Relaxed structures from a DFT study of these cases:
- MoO2Cl2 adsorbed on a full inhibitor layer of aniline (bound by aniline → C6H6N* + H*; 1.7 per nm²) on bare amorphous HfO2
- the reaction [C6H6N]* + MoO2Cl2 → Cl* + [C6H6N]MoO2Cl at a full inhibitor layer of aniline (bound by aniline → C6H6N* + H*; 1.7 per nm²) on bare amorphous HfO2
- the reaction MoO2Cl2 → MoO2Cl* + Cl* at a full inhibitor layer of aniline (bound by aniline → C6H6N* + H*; 1.7 per nm²) on bare amorphous HfO2
- MoO2Cl2 adsorbed on a full inhibitor layer of aniline (bound by aniline → C6H6N* + H*; 1.7 per nm²), less one molecule per cell, on bare amorphous HfO2
- the reaction MoO2Cl2 → MoO2Cl* + Cl* at a full inhibitor layer of aniline (bound by aniline → C6H6N* + H*; 1.7 per nm²), less one molecule per cell, on bare amorphous HfO2
- the reaction [C6H5N]H* + MoO2Cl2 → [C6H5N]MoO2Cl* + HCl at a full inhibitor layer of aniline (bound by aniline → C6H6N* + H*; 1.7 per nm²), less one molecule per cell, on bare amorphous HfO2

They can include metastable forms and reference structures, such as a clean host or a free molecule. Learned potentials proposed many of the starting structures, and made any amorphous part.

A slab (C12Cl2H20Hf28MoN2O61), relaxed in r2SCAN+rVV10 with the first 49 atoms held:
126
Lattice="11.0452 0 0 -0.3012 10.8186 0 0 0 30" pbc="T T F"
H 3.936 6.808 6
O 4.147 7.473 6.655
H 0.503 1.544 7.021
H 2.618 3.776 7.005
O 1.034 0.885 7.479
O 1.971 3.436 7.627
H 6.892 8.544 7.691
O 1.544 9.102 7.87
O 9.528 8.735 8.066
Hf 3.057 7.979 8.209
H 4.377 10.627 8.22
O 2.018 6.307 8.3
O 4.565 9.685 8.312
O 6.901 8.257 8.61
Hf -0.088 9.996 8.559
O 10.165 4.413 8.75
Hf 2.333 1.742 8.914
O 4.261 1.958 8.916
Hf 1.026 4.792 8.981
H 6.879 6.044 8.958
O 9.872 0.572 9.287
O 6.962 5.309 9.578
O 7.571 2.533 9.751
Hf 8.725 8.243 9.782
O 1.72 0.124 9.932
Hf 5.617 9.168 10.042
O 1.548 3.061 10.13
Hf 8.717 4.309 10.109
O 3.958 7.954 10.117
Hf 5.618 2.347 10.356
O 9.403 6.454 10.389
O 10.53 9.066 10.431
O 5.564 0.263 10.567
Hf 8.797 1.012 10.78
O 7.66 9.826 10.836
O 0.983 5.385 10.872
O 5.046 4.194 10.951
O 6.887 7.56 10.973
O 9.74 2.813 11.216
Hf 6.206 5.764 11.69
O 1.466 8.172 11.661
Hf 0.733 10.249 11.7
Hf -0.152 6.857 11.828
Hf 0.517 3.438 11.92
O 7.726 4.499 11.956
O 4.279 2.079 12.061
O 6.846 1.814 12.203
Hf 3.387 7.977 12.179
O 5.192 9.052 12.168
O 9.919 0.167 12.288
O 4.157 6.127 12.329
O 0.973 1.479 12.368
O 2.806 10.189 12.543
Hf 5.142 0.297 12.645
O 10.32 5.049 12.6
Hf 7.379 8.718 12.747
Hf 4.004 3.968 12.791
O 9.408 8.06 12.836
O 2.033 4.081 13.169
O 6.747 6.899 13.406
Hf 7.425 3.12 13.648
O 6.661 10.434 13.602
O 5.758 4.426 13.694
O 0.449 9.899 13.699
O 0.503 6.851 13.93
Hf 10.715 1.023 14
O -0.084 3.098 14.192
O 3.062 8.14 14.249
O 8.736 1.64 14.397
O 4.418 0.275 14.525
O 8.429 4.683 14.648
Hf 10.408 5.127 14.576
O 3.786 2.964 14.695
Hf 2.274 10.081 14.732
Hf 10.267 8.54 14.779
O 7.949 8.65 14.937
O 1.525 1.16 15.08
Hf 1.867 3.167 15.086
O 6.308 2.488 15.24
Hf 7.619 6.496 15.156
Hf 7.687 10.753 15.272
O 3.558 5.489 15.353
Hf 2.056 6.796 15.434
O 9.702 10.426 15.421
O 1.003 4.982 15.723
O 9.605 6.756 15.653
O 1.026 8.654 15.805
Hf 5.044 4.273 15.94
Hf 5.063 1.151 16.233
O 6.437 5.673 16.384
O 6.69 0.131 16.711
O 3.138 10.558 16.67
O 4.586 2.767 17.226
N 1.734 2.998 17.438
H 2.775 10.223 17.497
H 0.465 0.663 17.617
C 10.871 1.517 17.816
H 2.341 2.246 17.76
C 0.354 2.803 17.788
H 2.096 3.866 17.827
O 4.402 5.213 17.919
C 10.575 3.908 18.016
H -0.043 4.904 18.017
Cl 2.171 7.041 17.956
H 9.106 0.338 18.115
C 9.513 1.342 18.065
C 9.216 3.719 18.233
C 8.678 2.436 18.252
H 7.617 2.291 18.411
H 8.572 4.577 18.391
H 6.032 9.891 19.33
H 5.518 1.402 19.42
Mo 4.203 5.839 19.504
C 4.831 0.581 19.588
C 4.991 10.092 19.557
C 3.488 0.848 19.839
C 4.116 9.024 19.803
H 3.14 1.874 19.886
N 4.63 7.725 19.901
C 2.767 9.297 20.056
C 2.311 10.609 20.067
H 5.597 7.762 20.205
H 2.092 8.483 20.278
H 1.267 10.805 20.283
O 5.522 5.253 20.362
Cl 2.415 4.886 20.558

A slab (C6ClH14Hf28NO59), relaxed in r2SCAN+rVV10 with the first 49 atoms held:
109
Lattice="11.0452 0 0 -0.3012 10.8186 0 0 0 30" pbc="T T F"
H 3.936 6.808 6
O 4.147 7.473 6.655
H 0.503 1.544 7.021
H 2.618 3.776 7.005
O 1.034 0.885 7.479
O 1.971 3.436 7.627
H 6.892 8.544 7.691
O 1.544 9.102 7.87
O 9.528 8.735 8.066
Hf 3.057 7.979 8.209
H 4.377 10.627 8.22
O 2.018 6.307 8.3
O 4.565 9.685 8.312
O 6.901 8.257 8.61
Hf -0.088 9.996 8.559
O 10.165 4.413 8.75
Hf 2.333 1.742 8.914
O 4.261 1.958 8.916
Hf 1.026 4.792 8.981
H 6.879 6.044 8.958
O 9.872 0.572 9.287
O 6.962 5.309 9.578
O 7.571 2.533 9.751
Hf 8.725 8.243 9.782
O 1.72 0.124 9.932
Hf 5.617 9.168 10.042
O 1.548 3.061 10.13
Hf 8.717 4.309 10.109
O 3.958 7.954 10.117
Hf 5.618 2.347 10.356
O 9.403 6.454 10.389
O 10.53 9.066 10.431
O 5.564 0.263 10.567
Hf 8.797 1.012 10.78
O 7.66 9.826 10.836
O 0.983 5.385 10.872
O 5.046 4.194 10.951
O 6.887 7.56 10.973
O 9.74 2.813 11.216
Hf 6.206 5.764 11.69
O 1.466 8.172 11.661
Hf 0.733 10.249 11.7
Hf -0.152 6.857 11.828
Hf 0.517 3.438 11.92
O 7.726 4.499 11.956
O 4.279 2.079 12.061
O 6.846 1.814 12.203
Hf 3.387 7.977 12.179
O 5.192 9.052 12.168
O 9.933 0.179 12.286
O 4.166 6.131 12.323
O 0.979 1.487 12.366
O 2.807 10.189 12.549
Hf 5.14 0.294 12.646
O 10.312 5.047 12.605
Hf 3.993 3.958 12.769
O 9.404 8.079 12.835
Hf 7.383 8.719 12.751
O 2.034 4.085 13.155
O 6.762 6.891 13.416
Hf 7.473 3.123 13.612
O 6.672 10.446 13.588
O 5.766 4.416 13.653
O 0.461 9.911 13.709
O 0.472 6.867 13.931
Hf 10.74 1.037 14.012
O -0.069 3.118 14.211
O 3.075 8.13 14.253
O 8.75 1.654 14.386
O 4.438 0.231 14.535
O 3.805 2.863 14.641
Hf 10.385 5.15 14.587
O 8.389 4.717 14.68
Hf 2.275 10.085 14.75
Hf 10.273 8.542 14.786
O 7.924 8.665 14.946
O 1.55 1.189 15.077
Hf 1.9 3.224 15.088
O 6.326 2.496 15.183
Hf 7.582 6.537 15.2
O 3.493 5.32 15.254
Hf 7.674 10.776 15.269
O 9.694 10.433 15.412
Hf 2.089 6.788 15.454
O 0.976 5.02 15.732
O 9.579 6.779 15.67
Hf 5.105 4.254 15.768
O 1.035 8.647 15.814
Hf 5.027 1.225 16.194
O 6.296 5.747 16.38
O 6.637 0.194 16.672
O 3.114 10.653 16.716
O 4.628 2.919 17.176
N 1.739 3.065 17.447
H 2.869 10.146 17.496
H 0.462 0.729 17.588
C 10.867 1.583 17.78
H 2.337 2.32 17.796
C 0.352 2.868 17.774
H 2.094 3.943 17.824
Cl 2.677 6.959 17.803
C 9.506 1.406 18.009
C 10.57 3.97 18.005
H -0.048 4.965 18.028
H 9.103 0.4 18.057
C 8.668 2.497 18.197
C 9.208 3.779 18.199
H 7.607 2.349 18.351
H 8.566 4.637 18.363

A slab (C6Cl2H13Hf28MoNO61), relaxed in r2SCAN+rVV10 with the first 49 atoms held:
112
Lattice="11.0452 0 0 -0.3012 10.8186 0 0 0 30" pbc="T T F"
H 3.936 6.808 6
O 4.147 7.473 6.655
H 0.503 1.544 7.021
H 2.618 3.776 7.005
O 1.034 0.885 7.479
O 1.971 3.436 7.627
H 6.892 8.544 7.691
O 1.544 9.102 7.87
O 9.528 8.735 8.066
Hf 3.057 7.979 8.209
H 4.377 10.627 8.22
O 2.018 6.307 8.3
O 4.565 9.685 8.312
O 6.901 8.257 8.61
Hf -0.088 9.996 8.559
O 10.165 4.413 8.75
Hf 2.333 1.742 8.914
O 4.261 1.958 8.916
Hf 1.026 4.792 8.981
H 6.879 6.044 8.958
O 9.872 0.572 9.287
O 6.962 5.309 9.578
O 7.571 2.533 9.751
Hf 8.725 8.243 9.782
O 1.72 0.124 9.932
Hf 5.617 9.168 10.042
O 1.548 3.061 10.13
Hf 8.717 4.309 10.109
O 3.958 7.954 10.117
Hf 5.618 2.347 10.356
O 9.403 6.454 10.389
O 10.53 9.066 10.431
O 5.564 0.263 10.567
Hf 8.797 1.012 10.78
O 7.66 9.826 10.836
O 0.983 5.385 10.872
O 5.046 4.194 10.951
O 6.887 7.56 10.973
O 9.74 2.813 11.216
Hf 6.206 5.764 11.69
O 1.466 8.172 11.661
Hf 0.733 10.249 11.7
Hf -0.152 6.857 11.828
Hf 0.517 3.438 11.92
O 7.726 4.499 11.956
O 4.279 2.079 12.061
O 6.846 1.814 12.203
Hf 3.387 7.977 12.179
O 5.192 9.052 12.168
O 9.937 0.155 12.268
O 0.976 1.47 12.333
O 4.157 6.139 12.342
O 2.816 10.216 12.549
Hf 5.176 0.31 12.638
O 10.302 5.05 12.59
Hf 7.373 8.713 12.745
Hf 3.977 3.946 12.786
O 9.384 8.071 12.826
O 2.035 4.107 13.153
O 6.755 6.89 13.419
Hf 7.473 3.128 13.607
O 6.68 10.443 13.587
O 5.764 4.421 13.657
O 0.472 9.824 13.723
O 0.471 6.879 13.935
Hf 10.726 1.03 13.974
O -0.069 3.1 14.179
O 3.001 8.176 14.263
O 8.741 1.666 14.375
O 4.467 0.273 14.52
Hf 10.396 5.135 14.566
O 3.788 2.909 14.709
O 8.394 4.692 14.689
Hf 2.331 10.167 14.69
Hf 10.164 8.551 14.778
O 7.935 8.662 14.933
O 1.529 1.119 14.982
O 6.325 2.473 15.152
Hf 1.873 3.137 15.194
Hf 7.587 6.518 15.2
O 3.59 5.408 15.329
O 9.675 10.466 15.338
Hf 7.667 10.794 15.27
Hf 2.128 6.686 15.372
O 9.577 6.744 15.619
O 0.967 4.996 15.726
Hf 5.164 4.243 15.79
O 0.898 8.625 16.003
Hf 5.038 1.239 16.241
O 6.323 5.752 16.401
H 10.414 2.81 16.517
O 6.645 0.2 16.683
O 3.127 10.673 16.656
O 4.803 2.939 17.232
N 1.932 2.803 17.275
O 2.299 7.13 17.357
C 10.606 2.365 17.49
H 2.603 10.617 17.467
H 8.533 1.919 17.789
H 2.795 2.883 17.804
Cl 9.736 8.853 17.866
C 0.875 2.346 18.013
Mo 0.962 8.199 17.964
C 9.535 1.862 18.206
O 1.698 9.464 18.775
C 1.04 1.815 19.311
C 9.726 1.314 19.471
Cl 0.345 6.68 19.542
H 2.034 1.799 19.744
H 8.889 0.912 20.027
C -0.035 1.304 20.014
H 0.128 0.888 21.001

A slab (C6Cl2H13Hf28MoNO61), relaxed in r2SCAN+rVV10 with the first 49 atoms held:
112
Lattice="11.0452 0 0 -0.3012 10.8186 0 0 0 30" pbc="T T F"
H 3.936 6.808 6
O 4.147 7.473 6.655
H 0.503 1.544 7.021
H 2.618 3.776 7.005
O 1.034 0.885 7.479
O 1.971 3.436 7.627
H 6.892 8.544 7.691
O 1.544 9.102 7.87
O 9.528 8.735 8.066
Hf 3.057 7.979 8.209
H 4.377 10.627 8.22
O 2.018 6.307 8.3
O 4.565 9.685 8.312
O 6.901 8.257 8.61
Hf -0.088 9.996 8.559
O 10.165 4.413 8.75
Hf 2.333 1.742 8.914
O 4.261 1.958 8.916
Hf 1.026 4.792 8.981
H 6.879 6.044 8.958
O 9.872 0.572 9.287
O 6.962 5.309 9.578
O 7.571 2.533 9.751
Hf 8.725 8.243 9.782
O 1.72 0.124 9.932
Hf 5.617 9.168 10.042
O 1.548 3.061 10.13
Hf 8.717 4.309 10.109
O 3.958 7.954 10.117
Hf 5.618 2.347 10.356
O 9.403 6.454 10.389
O 10.53 9.066 10.431
O 5.564 0.263 10.567
Hf 8.797 1.012 10.78
O 7.66 9.826 10.836
O 0.983 5.385 10.872
O 5.046 4.194 10.951
O 6.887 7.56 10.973
O 9.74 2.813 11.216
Hf 6.206 5.764 11.69
O 1.466 8.172 11.661
Hf 0.733 10.249 11.7
Hf -0.152 6.857 11.828
Hf 0.517 3.438 11.92
O 7.726 4.499 11.956
O 4.279 2.079 12.061
O 6.846 1.814 12.203
Hf 3.387 7.977 12.179
O 5.192 9.052 12.168
O 9.931 0.178 12.297
O 0.972 1.486 12.345
O 4.181 6.131 12.336
O 10.281 5.042 12.618
O 2.81 10.197 12.559
Hf 5.141 0.297 12.658
Hf 3.956 3.942 12.748
Hf 7.396 8.729 12.737
O 9.42 8.091 12.803
O 2.022 4.11 13.126
O 6.795 6.899 13.461
Hf 7.472 3.123 13.599
O 5.745 4.404 13.647
O 6.682 10.461 13.564
O 0.469 9.879 13.709
O 0.463 6.86 13.912
Hf 10.782 1.057 14.013
O 3.054 8.086 14.214
O -0.06 3.136 14.256
O 8.784 1.703 14.376
O 4.468 0.168 14.561
O 3.793 2.824 14.645
Hf 10.315 5.149 14.601
O 8.267 4.767 14.831
Hf 10.26 8.572 14.758
Hf 2.281 10.118 14.756
O 7.971 8.717 14.861
O 1.595 1.145 14.995
O 6.312 2.368 15.086
Hf 7.992 0.009 15.232
Hf 1.88 3.304 15.217
O 3.328 5.134 15.35
Hf 7.548 6.665 15.297
Hf 2.045 6.805 15.399
O 9.706 10.47 15.422
O 9.549 6.823 15.609
Hf 5.047 4.101 15.678
O 0.86 5.101 15.802
O 1.043 8.58 15.859
Hf 5.05 1.138 16.26
O 5.847 5.988 16.306
O 6.685 0.147 16.672
O 3.136 10.589 16.717
O 3.468 7.21 16.99
N 1.68 2.713 17.224
O 4.843 2.881 17.182
H 1.525 1.71 17.25
H 2.76 10.291 17.55
Cl 7.391 7.78 17.71
Mo 5.027 7.024 17.804
H 2.343 5.173 17.96
C 1.569 3.243 18.489
C 1.93 4.574 18.76
O 4.859 5.8 18.913
Cl 4.809 8.89 19.126
H 0.809 1.433 19.376
C 1.092 2.465 19.563
C 1.799 5.104 20.031
H 2.096 6.131 20.212
C 0.965 3.001 20.831
C 1.311 4.328 21.078
H 0.591 2.381 21.637
H 1.214 4.744 22.072

A slab (C6Cl2H13Hf28MoNO61), relaxed in r2SCAN+rVV10 with the first 49 atoms held:
112
Lattice="11.0452 0 0 -0.3012 10.8186 0 0 0 30" pbc="T T F"
H 3.936 6.808 6
O 4.147 7.473 6.655
H 0.503 1.544 7.021
H 2.618 3.776 7.005
O 1.034 0.885 7.479
O 1.971 3.436 7.627
H 6.892 8.544 7.691
O 1.544 9.102 7.87
O 9.528 8.735 8.066
Hf 3.057 7.979 8.209
H 4.377 10.627 8.22
O 2.018 6.307 8.3
O 4.565 9.685 8.312
O 6.901 8.257 8.61
Hf -0.088 9.996 8.559
O 10.165 4.413 8.75
Hf 2.333 1.742 8.914
O 4.261 1.958 8.916
Hf 1.026 4.792 8.981
H 6.879 6.044 8.958
O 9.872 0.572 9.287
O 6.962 5.309 9.578
O 7.571 2.533 9.751
Hf 8.725 8.243 9.782
O 1.72 0.124 9.932
Hf 5.617 9.168 10.042
O 1.548 3.061 10.13
Hf 8.717 4.309 10.109
O 3.958 7.954 10.117
Hf 5.618 2.347 10.356
O 9.403 6.454 10.389
O 10.53 9.066 10.431
O 5.564 0.263 10.567
Hf 8.797 1.012 10.78
O 7.66 9.826 10.836
O 0.983 5.385 10.872
O 5.046 4.194 10.951
O 6.887 7.56 10.973
O 9.74 2.813 11.216
Hf 6.206 5.764 11.69
O 1.466 8.172 11.661
Hf 0.733 10.249 11.7
Hf -0.152 6.857 11.828
Hf 0.517 3.438 11.92
O 7.726 4.499 11.956
O 4.279 2.079 12.061
O 6.846 1.814 12.203
Hf 3.387 7.977 12.179
O 5.192 9.052 12.168
O 9.932 0.18 12.293
O 4.15 6.13 12.316
O 0.971 1.49 12.363
Hf 5.148 0.296 12.642
O 10.328 5.041 12.641
O 2.809 10.196 12.554
Hf 7.391 8.728 12.743
Hf 3.982 3.955 12.761
O 9.427 8.076 12.84
O 2.023 4.063 13.177
O 6.738 6.919 13.41
Hf 7.467 3.132 13.606
O 5.75 4.43 13.625
O 6.687 10.457 13.566
O 0.471 9.92 13.715
Hf 10.755 1.044 14.013
O 0.502 6.817 13.976
O -0.031 3.124 14.281
O 3.112 8.136 14.251
O 8.764 1.675 14.38
O 4.484 0.226 14.533
O 3.831 2.819 14.622
O 8.344 4.795 14.57
Hf 10.343 5.118 14.642
Hf 10.29 8.549 14.793
Hf 2.305 10.12 14.757
O 7.938 8.691 14.928
O 1.593 1.196 15.051
Hf 1.957 3.217 15.117
O 6.336 2.548 15.188
O 3.402 5.225 15.211
Hf 7.572 6.577 15.19
Hf 7.682 10.786 15.251
O 9.708 10.457 15.433
Hf 2.141 6.862 15.458
O 9.57 6.803 15.649
Hf 5.108 4.281 15.738
O 1.055 8.651 15.816
O 0.964 5.051 15.936
Hf 5.028 1.253 16.2
O 6.258 5.792 16.339
O 6.67 0.253 16.653
O 3.179 10.628 16.663
O 9.757 4.14 16.797
H 10.953 1.265 17.218
O 4.621 2.974 17.15
N 1.719 3.188 17.489
H 2.732 10.408 17.491
Cl 3.111 7.135 17.643
H 2.603 3.659 17.719
Mo 0.077 4.535 17.777
C 0.681 1.028 17.94
C 1.692 1.95 18.202
O 0.087 6.167 18.169
H 10.645 9.896 18.34
C 0.372 10.617 18.577
C 2.666 1.652 19.156
H 3.442 2.376 19.372
C 1.367 10.296 19.497
C 2.652 0.417 19.794
Cl 10.713 3.629 19.818
H 1.375 9.324 19.972
H 3.423 0.184 20.518

A slab (C6Cl2H13Hf28MoNO61), relaxed in r2SCAN+rVV10 with the first 49 atoms held:
112
Lattice="11.0452 0 0 -0.3012 10.8186 0 0 0 30" pbc="T T F"
H 3.936 6.808 6
O 4.147 7.473 6.655
H 0.503 1.544 7.021
H 2.618 3.776 7.005
O 1.034 0.885 7.479
O 1.971 3.436 7.627
H 6.892 8.544 7.691
O 1.544 9.102 7.87
O 9.528 8.735 8.066
Hf 3.057 7.979 8.209
H 4.377 10.627 8.22
O 2.018 6.307 8.3
O 4.565 9.685 8.312
O 6.901 8.257 8.61
Hf -0.088 9.996 8.559
O 10.165 4.413 8.75
Hf 2.333 1.742 8.914
O 4.261 1.958 8.916
Hf 1.026 4.792 8.981
H 6.879 6.044 8.958
O 9.872 0.572 9.287
O 6.962 5.309 9.578
O 7.571 2.533 9.751
Hf 8.725 8.243 9.782
O 1.72 0.124 9.932
Hf 5.617 9.168 10.042
O 1.548 3.061 10.13
Hf 8.717 4.309 10.109
O 3.958 7.954 10.117
Hf 5.618 2.347 10.356
O 9.403 6.454 10.389
O 10.53 9.066 10.431
O 5.564 0.263 10.567
Hf 8.797 1.012 10.78
O 7.66 9.826 10.836
O 0.983 5.385 10.872
O 5.046 4.194 10.951
O 6.887 7.56 10.973
O 9.74 2.813 11.216
Hf 6.206 5.764 11.69
O 1.466 8.172 11.661
Hf 0.733 10.249 11.7
Hf -0.152 6.857 11.828
Hf 0.517 3.438 11.92
O 7.726 4.499 11.956
O 4.279 2.079 12.061
O 6.846 1.814 12.203
Hf 3.387 7.977 12.179
O 5.192 9.052 12.168
O 9.943 0.165 12.263
O 0.987 1.478 12.339
O 4.161 6.134 12.338
Hf 5.163 0.3 12.639
O 10.309 5.051 12.591
O 2.813 10.208 12.551
Hf 7.385 8.709 12.745
Hf 3.991 3.948 12.779
O 9.393 8.078 12.834
O 2.037 4.097 13.159
O 6.76 6.886 13.42
Hf 7.475 3.126 13.608
O 6.685 10.442 13.577
O 5.765 4.416 13.656
O 0.468 9.854 13.721
Hf 10.729 1.031 13.971
O 0.466 6.883 13.954
O -0.075 3.101 14.173
O 3.021 8.164 14.264
O 8.742 1.665 14.38
O 4.471 0.242 14.525
Hf 10.393 5.152 14.57
O 3.796 2.872 14.673
O 8.392 4.691 14.69
Hf 2.315 10.132 14.718
Hf 10.19 8.559 14.82
O 7.933 8.662 14.937
O 1.53 1.156 15.02
Hf 1.879 3.174 15.108
O 6.33 2.488 15.169
Hf 7.582 6.519 15.205
O 3.545 5.332 15.311
O 9.679 10.484 15.346
Hf 7.672 10.775 15.262
Hf 2.128 6.698 15.42
O 9.569 6.74 15.617
O 0.95 4.956 15.741
Hf 5.145 4.23 15.784
O 0.947 8.703 15.952
Hf 5.048 1.218 16.223
O 6.304 5.736 16.391
H 10.406 2.652 16.607
O 6.675 0.217 16.693
O 3.137 10.695 16.666
O 4.719 2.912 17.216
N 1.893 2.83 17.334
O 2.268 7.11 17.331
H 2.679 10.503 17.502
C 10.622 2.289 17.606
H 2.804 2.892 17.799
Cl 9.672 8.783 17.824
H 8.602 1.707 17.992
Mo 0.972 8.329 17.982
C 0.91 2.379 18.112
C 9.615 1.765 18.376
O 1.696 9.652 18.727
C 1.153 1.943 19.448
C 9.89 1.3 19.671
Cl 0.478 6.818 19.664
H 2.16 2.018 19.841
C 0.138 1.4 20.198
H 9.097 0.863 20.263
H 0.339 1.038 21.198

A slab (C6H13Hf28NO59), relaxed in r2SCAN+rVV10 with the first 49 atoms held:
107
Lattice="11.0452 0 0 -0.3012 10.8186 0 0 0 25" pbc="T T F"
H 3.936 6.808 6
O 4.147 7.473 6.655
H 0.503 1.544 7.021
H 2.618 3.776 7.005
O 1.034 0.885 7.479
O 1.971 3.436 7.627
H 6.892 8.544 7.691
O 1.544 9.102 7.87
O 9.528 8.735 8.066
Hf 3.057 7.979 8.209
H 4.377 10.627 8.22
O 2.018 6.307 8.3
O 4.565 9.685 8.312
O 6.901 8.257 8.61
Hf -0.088 9.996 8.559
O 10.165 4.413 8.75
Hf 2.333 1.742 8.914
O 4.261 1.958 8.916
Hf 1.026 4.792 8.981
H 6.879 6.044 8.958
O 9.872 0.572 9.287
O 6.962 5.309 9.578
O 7.571 2.533 9.751
Hf 8.725 8.243 9.782
O 1.72 0.124 9.932
Hf 5.617 9.168 10.042
O 1.548 3.061 10.13
Hf 8.717 4.309 10.109
O 3.958 7.954 10.117
Hf 5.618 2.347 10.356
O 9.403 6.454 10.389
O 10.53 9.066 10.431
O 5.564 0.263 10.567
Hf 8.797 1.012 10.78
O 7.66 9.826 10.836
O 0.983 5.385 10.872
O 5.046 4.194 10.951
O 6.887 7.56 10.973
O 9.74 2.813 11.216
Hf 6.206 5.764 11.69
O 1.466 8.172 11.661
Hf 0.733 10.249 11.7
Hf -0.152 6.857 11.828
Hf 0.517 3.438 11.92
O 7.726 4.499 11.956
O 4.279 2.079 12.061
O 6.846 1.814 12.203
Hf 3.387 7.977 12.179
O 5.192 9.052 12.168
O 9.923 0.151 12.286
O 0.96 1.472 12.345
O 4.141 6.125 12.347
O 10.294 5.042 12.582
O 2.814 10.207 12.552
Hf 5.157 0.297 12.653
Hf 3.961 3.947 12.769
Hf 7.383 8.721 12.754
O 9.405 8.065 12.854
O 2.018 4.131 13.168
O 6.76 6.899 13.417
Hf 7.435 3.12 13.632
O 6.666 10.43 13.618
O 5.726 4.45 13.684
O 0.472 9.84 13.716
O 0.497 6.847 13.876
Hf 10.718 1.017 13.995
O -0.084 3.094 14.206
O 3.071 8.15 14.22
O 8.73 1.642 14.388
O 4.43 0.306 14.535
Hf 10.388 5.111 14.553
O 3.738 3.059 14.746
O 8.4 4.686 14.685
Hf 2.305 10.13 14.736
Hf 10.252 8.543 14.789
O 1.534 1.113 14.984
O 7.95 8.658 14.958
O 6.287 2.473 15.148
Hf 7.613 6.527 15.19
Hf 1.823 3.139 15.251
Hf 2.013 6.808 15.31
Hf 7.675 10.776 15.301
O 9.703 10.422 15.402
O 9.61 6.756 15.629
O 0.962 5.037 15.724
O 3.572 5.642 15.748
Hf 5.081 4.349 15.853
O 1.075 8.521 15.897
Hf 5.036 1.271 16.246
O 6.392 5.756 16.426
O 6.622 0.195 16.687
O 3.101 10.683 16.687
H 10.396 3.343 16.889
O 4.794 2.97 17.248
N 1.884 2.769 17.316
C 10.547 2.42 17.441
H 2.451 10.714 17.399
H 8.448 2.011 17.557
C 9.444 1.679 17.842
C 0.813 2.076 17.833
H 2.745 2.697 17.847
C 9.601 0.561 18.653
C 0.941 0.979 18.712
H 8.439 10.804 18.97
C 10.883 0.235 19.098
H 1.924 0.737 19.111
H 10.721 10.21 19.763

A slab (C6H13Hf28NO59), relaxed in r2SCAN+rVV10 with the first 49 atoms held:
107
Lattice="11.0452 0 0 -0.3012 10.8186 0 0 0 25" pbc="T T F"
H 3.936 6.808 6
O 4.147 7.473 6.655
H 0.503 1.544 7.021
H 2.618 3.776 7.005
O 1.034 0.885 7.479
O 1.971 3.436 7.627
H 6.892 8.544 7.691
O 1.544 9.102 7.87
O 9.528 8.735 8.066
Hf 3.057 7.979 8.209
H 4.377 10.627 8.22
O 2.018 6.307 8.3
O 4.565 9.685 8.312
O 6.901 8.257 8.61
Hf -0.088 9.996 8.559
O 10.165 4.413 8.75
Hf 2.333 1.742 8.914
O 4.261 1.958 8.916
Hf 1.026 4.792 8.981
H 6.879 6.044 8.958
O 9.872 0.572 9.287
O 6.962 5.309 9.578
O 7.571 2.533 9.751
Hf 8.725 8.243 9.782
O 1.72 0.124 9.932
Hf 5.617 9.168 10.042
O 1.548 3.061 10.13
Hf 8.717 4.309 10.109
O 3.958 7.954 10.117
Hf 5.618 2.347 10.356
O 9.403 6.454 10.389
O 10.53 9.066 10.431
O 5.564 0.263 10.567
Hf 8.797 1.012 10.78
O 7.66 9.826 10.836
O 0.983 5.385 10.872
O 5.046 4.194 10.951
O 6.887 7.56 10.973
O 9.74 2.813 11.216
Hf 6.206 5.764 11.69
O 1.466 8.172 11.661
Hf 0.733 10.249 11.7
Hf -0.152 6.857 11.828
Hf 0.517 3.438 11.92
O 7.726 4.499 11.956
O 4.279 2.079 12.061
O 6.846 1.814 12.203
Hf 3.387 7.977 12.179
O 5.192 9.052 12.168
O 9.923 0.152 12.287
O 0.959 1.473 12.346
O 4.142 6.125 12.346
O 10.295 5.042 12.583
O 2.814 10.208 12.553
Hf 5.155 0.297 12.653
Hf 3.962 3.947 12.77
Hf 7.383 8.721 12.754
O 9.405 8.064 12.854
O 2.018 4.132 13.167
O 6.761 6.898 13.417
Hf 7.436 3.121 13.632
O 6.666 10.43 13.616
O 5.727 4.452 13.681
O 0.471 9.842 13.717
O 0.498 6.847 13.877
Hf 10.718 1.017 13.997
O -0.083 3.094 14.209
O 3.07 8.15 14.221
O 8.729 1.642 14.393
O 4.432 0.302 14.537
Hf 10.388 5.112 14.554
O 3.742 3.056 14.743
O 8.401 4.686 14.687
Hf 2.305 10.131 14.739
Hf 10.252 8.545 14.79
O 1.534 1.114 14.984
O 7.949 8.658 14.958
O 6.286 2.478 15.147
Hf 1.826 3.141 15.248
Hf 7.614 6.527 15.19
Hf 2.012 6.809 15.309
Hf 7.673 10.774 15.3
O 9.702 10.422 15.405
O 9.611 6.757 15.629
O 0.961 5.037 15.727
O 3.569 5.636 15.741
Hf 5.084 4.351 15.85
O 1.075 8.523 15.896
Hf 5.033 1.276 16.244
O 6.39 5.761 16.425
O 6.622 0.202 16.685
O 3.097 10.691 16.69
H 10.396 3.269 16.845
O 4.795 2.975 17.248
N 1.899 2.773 17.309
H 2.444 10.738 17.4
C 10.569 2.385 17.452
H 8.478 1.946 17.598
H 2.763 2.732 17.838
C 9.48 1.648 17.897
C 0.841 2.084 17.856
C 9.659 0.581 18.771
C 0.994 1.035 18.786
H 8.809 0.014 19.131
C 10.947 0.299 19.223
H 1.984 0.826 19.186
H -0.244 10.317 19.938
